Calculated properties

Compound, Symmetry, System, Theory, Remark, Result
monoclinic ordered Ba0.5Sr0.25Ca0.25Se0.5S0.5, "P2/m, no. 10", -, hybrid DFT (HSE06), -, density 4.224 g/cm³; mean distance to the nearest neighbour 3.079 Å; lattice constant a 7.677 Å; lattice constant b 4.412 Å; lattice constant c 7.697 Å; β of the conventional cell 109.7 °
tetragonal Ga2AgAu7Sb2, "I4/mmm, no. 139", -, hybrid DFT (HSE06), -, density of states within about 0.4 eV of the Fermi level 0.332 states/eV per atom
monoclinic Si7C, "Pm, no. 6", "P_Si defect (site 5 of 7), 1.79% P", HISS, doubtful: the cell isn't fully relaxed, density of states within about 0.4 eV of the Fermi level 0.086 states/eV per atom
TiMoN, I41md, -, DFT (LDA), -, calculated band gap 0.00 eV
SnNiSc, -, "(100) thin film, about 10 Å thick, with Si for the outermost Sn", DFT (r2SCAN), -, work function 4.39 eV
orthorhombic Al3Zn3Zr2, "Pmmm, no. 47", -, hybrid DFT (HSE06), -, density of states within about 0.4 eV of the Fermi level 0.241 states/eV per atom
monoclinic Al3Ti2Hf4C3, "C2/c, no. 15", "B_C defect (site 2 of 2), 1 in 6", r²SCAN+SOC, -, density of states within about 0.4 eV of the Fermi level 0.374 states/eV per atom
tetragonal ZnNi2V, "P4/mmm, no. 123", "C_i[0] defect, 32-atom cell, from the pure elements", DFT (LDA), doubtful: it includes the strain energy of another functional's geometry, defect formation energy -0.29 eV
triclinic Zr7As4, "P-1, no. 2", "V_Zr[0] defect (site 3 of 8), 44-atom cell", DFT (LDA), -, density of states within about 0.4 eV of the Fermi level 0.714 states/eV per atom
HfVMnSi2, C2/m, -, PET-OMat-S (machine-learned potential), -, volume 14.5 Å³ per atom
La2C2N4O, C2/c, "Ca substituting for La, 1 in 8", DFT (r2SCAN), -, lattice constant a 13.45 Å; lattice constant b 6.246 Å; lattice constant c 6.104 Å; mean distance from the doped site to its 8 nearest neighbours 2.637 Å; change in volume per atom -0.760 %
CuAl2-type In2Ag, -, "Ti_In defect, 1 in 16", r²SCAN+rVV10, doubtful, substitution energy 0.61 eV